{"compound": "α-quartz SiO₂", "system": "V_O-S_O complex, at the global minimum of its migration energy profile", "method": "PBEsol", "remark": "a rival form or path lies close; not checked against measurements", "relaxation volume (charge 0) [Å³]": 7.9}
{"compound": "baddeleyite-type hafnium oxide", "system": "technetium substituting for hafnium, spin-polarized, total moment 3 μB at charge state 0 and 2 μB at charge state -1", "method": "r²SCAN", "remark": "the host also self-traps holes; such barriers missed their lab check, and real ones can be far lower", "classical capture barrier from the configuration-coordinate curves (hole capture at charge -1) [eV]": 2.19, "Marcus capture barrier (hole capture at charge -1) [eV]": 2.12}
{"compound": "a single Al adatom on θ-TaN(0001), with a full layer of NH in the places of the next N", "system": "unreacted with the surface", "method": "PBEsol", "remark": "the same calculation in r2SCAN+rVV10 missed its lab check; an idealized termination", "binding energy against the free atom (positive if bound) [eV]": 3.78}
{"compound": "the gas-phase dissociative electron attachment e⁻ + Co(SiCl3)(CO)3 → Co(CO)3⁻ + SiCl3", "method": "r2SCAN-D4//ωB97X-D3(BJ)", "remark": "not checked against measurements; the double hybrid and the other functionals disagree", "thermochemical threshold energy at 0 K [eV]": 0.30}
{"compound": "ZrPtAl", "space_group": "P-62m", "system": "r2SCAN structure", "method": "r²SCAN", "ballistic conductance per area (across the (0001) plane) [×10¹⁵ S/m²]": 0.631, "ballistic conductance per area (across the (10-10) plane) [×10¹⁵ S/m²]": 0.304, "ballistic conductance per area (across the (11-20) plane) [×10¹⁵ S/m²]": 0.296, "ballistic conductance per area (across the (10-11) plane) [×10¹⁵ S/m²]": 0.559}
{"compound": "Rh(acac)3 adsorbed on Rh(111) precovered with 15.9 Si per nm²", "system": "1.57 nm² cell, acac: acetylacetonate", "method": "RPBE//rev-vdW-DF2", "remark": "the same calculation in rev-vdW-DF2 missed its lab check on clean surfaces", "adsorption energy (negative if bound) [eV]": 0.30}
{"compound": "parallel WS₂ bilayer whose stacking order changes from AbA BcB to AbA CaC as one layer slides over the other", "system": "under +4% biaxial strain, stacking listed bottom to top, anions in uppercase", "method": "optB86b-vdW", "remark": "not checked against measurements; sensitive to the choice of valence shells", "energy of a shear domain wall (Frenkel-Kontorova model) [eV/nm]": 0.898, "energy of a tensile domain wall (Frenkel-Kontorova model) [eV/nm]": 1.434, "width of a tensile domain wall (Frenkel-Kontorova model) [nm]": 5.94}
{"compound": "bare Ru(0001)", "system": "reaction Ru(acac)2(CO)2 → Ru(acac)(CO)2* + acac* (Ru(acac)2(CO)2 = bis(acetylacetonato)dicarbonylruthenium) at a full inhibitor layer of (dimethylamino)trimethylsilane (bound by SiMe3(NMe2) → SiC5H14N* + ½ H2; 1.9 per nm²), 1.57 nm² cell, gas at 10 Pa", "method": "transition-state theory on rev-vdW-DF2//r2SCAN+rVV10", "remark": "not checked against measurements; from a constrained structure, not a true saddle; the inhibitors move aside, over an unknown barrier; with estimated vibrations", "log10 of the rate constant of the reaction from the adsorbed state in s⁻¹ (250 °C)": 2.2}
{"compound": "amorphous Si3N4 with 4.3 NH2 and 4.3 NH per nm²", "system": "reaction MoOF4 → MoOF3* + F*, 1.16 nm² cell", "method": "rev-vdW-DF2//r2SCAN+rVV10", "remark": "not checked against measurements; its edge-sharing tetrahedra may be unusually reactive; one patch of a glass that a learned potential made; other bonds change too; the slab has a lower form", "reaction energy (from the separated reactants to the adsorbed products) [eV]": -1.85}
{"compound": "thermal-mode ALD of CoSi₂, step 1 Co₂(CO)₈, step 2 SiHCl₃, step 3 H₂, on the Si-terminated CoSi₂(111) growth surface", "system": "doses: 10 Pa for 2 s then 100 Pa for 10 s then 100 Pa for 10 s, with 5 s purges", "method": "a mean-field microkinetic model on r2SCAN+rVV10//rev-vdW-DF2 (worse than guessing on published processes)", "remark": "this model missed its lab check; growth from the precursor alone may be false; the model has no sink for the precursor's carbon, so any that stays limits growth; no growth of CoSi2, with solid SiO2 favoured; that may be false, as this functional puts deposition too far uphill", "net Co growth per cycle (200 °C) [atoms/nm²]": 0.00, "net Si growth per cycle (200 °C) [atoms/nm²]": 0.00}
{"compound": "amorphous HfOF2", "system": "reaction Hf(hfac)2* + 2 F* → Hf vacancy + HfF2(hfac)2(g) at a top Hf atom (originally bonded to 6 F), 1.39 nm² cell", "method": "HSE06-D3(BJ)//r2SCAN+rVV10", "remark": "not checked against measurements; a state may be metastable; crowded by its periodic images; one site of one small amorphous model", "desorption energy of the etch product [eV]": 2.57}
{"compound": "amorphous indium gallium zinc oxide with an atomic ratio of In:Ga:Zn = 2:1:1", "system": "O atom (neighbours Zn at 1.87 Å (which has 4 O), In at 2.16 Å (6 O), In at 2.25 Å (5 O), In at 2.26 Å (5 O); 2.75 Å from the defect) at an O vacancy (charge +2; the missing O was bonded to 3 In and 1 Zn; nearest metals In at 2.2 Å, In at 2.2 Å, In at 2.4 Å, Zn at 2.9 Å and In at 3.6 Å)", "method": "LAK with a full core hole on r2SCAN geometries", "remark": "such values missed their lab check; a learned potential made the glass; includes a lasting rearrangement of the glass", "shift of the onset of the O K-edge absorption (relative to the same atom without the defect) [eV]": 0.11, "shift of the centroid of the O K-edge absorption (relative to the same atom without the defect) [eV]": 0.25}
{"compound": "(OH + H)/Si(100)-(2×1) (1 OH and 1 H per dimer, all OH on the same side of the row)", "system": "reaction O-H* + MoO2Cl2 → O-MoOCl2(OH)*, 1.18 nm² surface unit cell, gas-phase pressure of 10 Pa", "method": "transition-state theory on optB88-vdW//r2SCAN+rVV10", "remark": "r2SCAN+rVV10 missed its lab check on sticking probabilities; a higher saddle may lie on the way; an unconfirmed saddle; from a constrained structure, not a true saddle; the product can fall back, so it assumes a further step that takes 1 s; with estimated vibrations", "log10 of the net rate per site in s⁻¹, ignoring competing reactions (150 °C)": -2.9, "log10 of the net rate per site in s⁻¹, ignoring competing reactions (250 °C)": -4.8, "log10 of the net rate per site in s⁻¹, ignoring competing reactions (350 °C)": -6.3, "log10 of the net rate per site in s⁻¹, ignoring competing reactions (450 °C)": -7.4}
{"compound": "gas-phase reaction AlEtCl2 → AlHCl2 + C2H4", "method": "transition-state theory on PBE0-D3(BJ)", "remark": "not checked against measurements", "log10 of the high-pressure rate constant in s⁻¹ (200 °C)": -4.3, "log10 of the high-pressure rate constant in s⁻¹ (300 °C)": -1.3, "log10 of the high-pressure rate constant in s⁻¹ (400 °C)": 0.8}
{"compound": "aqueous B(OH)₂-OB(OH)₂ + OH⁻ reaction (B–O cleavage, B₂O₃ cluster model)", "system": "explicit solvation by 3 further H2O, 1 mol dm⁻³ etchant, associative mechanism as an alternative to the lowest route found", "method": "r2SCAN-D4/SMD//B3LYP-D4", "remark": "this method missed its lab check", "Gibbs energy barrier at 25 °C (largest rise from the reactants or any minimum reached first) [kJ/mol]": 45.1}
{"compound": "first reaction intermediate formed when the HF₂⁻ ion cleaves the Si-O bond of Si(OH)₃-OSi(OH)₃ (a model cluster for SiO₂) in aqueous solution", "system": "3 further explicit waters, etchant at 1 mol/L, associative path; at this point: adduct", "method": "B3LYP-D4/C-PCM", "Si-O distance (bond to the leaving group) [Å]": 1.719, "Si-F distance (new bond) [Å]": 1.742, "angle between the new bond and the bond to the leaving group [degrees]": 178}
{"compound": "dissociation of GeFCl₃ into GeFCl₂ and Cl in the gas phase", "method": "CCSD(T)//ωB97X-D3(BJ)", "remark": "not checked against measurements", "bond dissociation energy at 0 K [eV]": 3.92}
{"compound": "amorphous-phase InGaZnO₄", "system": "O atom (of a hydroxyl; neighbours Ga at 1.86 Å (which has 4 O), Ga at 1.91 Å (4 O); H at 1.046 Å; 1.05 Å from the defect) at an O vacancy holding two H (charge +2; as one H on metal and a hydroxyl; the missing O was bonded to 1 In, 1 Ga and 1 Zn; nearest metals Zn at 1.9 Å, Ga at 2.0 Å, In at 2.5 Å, Ga at 2.7 Å and Ga at 3.1 Å)", "method": "LAK on r2SCAN geometries", "remark": "such values missed their lab check; a learned potential made the glass", "quadrupole coupling C_Q of ¹⁷O [MHz]": 5.38, "field-gradient asymmetry η": 0.61}
{"compound": "aqueous Si(CH₃)(NH₂)₂-NHSiH₃ + HF₂⁻ reaction (Si–N cleavage, SiCN cluster model)", "system": "3 added explicit waters, c(etchant) = 1 mol/L, along the associative path", "method": "ωB97M-V/SMD//B3LYP-D4", "remark": "this method missed its lab check; probably overstates the barrier, as another protonated group would leave first; ωB97M-V's Si-N barriers are far below those from measured etch rates", "Gibbs energy barrier at 25 °C (largest rise from the reactants or any minimum reached first) [kJ/mol]": 78.6, "log10 of the Eyring rate per bond in s⁻¹ (25 °C, 1 mol/L of etchant)": -1.0, "log10 of the second-order Eyring rate constant per bond in L mol⁻¹ s⁻¹ (25 °C, dilute limit)": 3.6}
{"compound": "gaseous ZnF(acac)", "system": "name: (acetylacetonato)fluorozinc", "method": "ωB97M-V//ωB97X-D3(BJ)", "change in the cation's energy on relaxing from the neutral's geometry [eV]": -0.40, "change in the anion's energy on relaxing from the neutral's geometry [eV]": -0.26}
{"compound": "4H-SiC", "system": "point defect Fᵢ, 4H structure, net charge +1", "method": "r²SCAN", "remark": "such values missed their lab check; the frozen core may make Si's shifts 10 to 20% too large", "initial-state Si 2p binding-energy shift from the perfect crystal (one atom 1.7 Å from the defect's centre) [eV]": 1.35, "initial-state Si 2p binding-energy shift from the perfect crystal (one atom 2.4 Å from the defect's centre) [eV]": 0.40, "initial-state Si 2p binding-energy shift from the perfect crystal (one atom 2.5 Å from the defect's centre) [eV]": 0.38, "initial-state Si 2p binding-energy shift from the perfect crystal (one atom 2.8 Å from the defect's centre) [eV]": 0.36, "initial-state Si 2p binding-energy shift from the perfect crystal (one atom 2.9 Å from the defect's centre) [eV]": 0.43, "initial-state Si 2p binding-energy shift from the perfect crystal (one atom 3.0 Å from the defect's centre) [eV]": 0.43}
{"compound": "HfO2/SiO2 on Si(110)", "system": "O atom (bonded to 2 Si at 1.61 to 1.62 Å with an angle of 120°; 2.4 Å into the amorphous SiO2 from the Si/SiO2 interface at the channel's upper face) in a stack", "method": "PBEsol ΔSCF on HSE06 geometries", "remark": "atoms' shifts narrowly missed their lab check; one small model of the interface", "core-level O 1s binding-energy shift (relative to the mean line inside the amorphous SiO2 on the channel's upper face) [eV]": 0.07, "initial-state part of the O 1s shift (relative to the mean line inside the amorphous SiO2 on the channel's upper face) [eV]": 0.02, "final-state (screening) part of the O 1s shift (relative to the mean line inside the amorphous SiO2 on the channel's upper face) [eV]": 0.05}
{"compound": "isolated neutral Cr–Br diatomic system", "system": "CM-frame energies, classical scattering off the repulsive wall of the lowest electronic state found", "method": "scalar-relativistic Hartree-Fock", "remark": "not checked against measurements", "momentum-transfer cross section (at 100 eV) [Å²]": 4.04, "momentum-transfer cross section (at 300 eV) [Å²]": 2.44, "momentum-transfer cross section (at 1000 eV) [Å²]": 1.25, "momentum-transfer cross section (at 3000 eV) [Å²]": 0.613}
{"compound": "rutile SnO2", "space_group": "P42/mnm", "system": "vacancy of Sn, charge -3, spin 1/2, about C1 symmetry, nucleus: Sn with 6 O at 2.04 to 2.08 Å, 3.97 Å from the atom with the most spin", "method": "PBEsol on HSE06 geometries", "net spin on the atom (in its Voronoi cell) [electrons]": -0.001}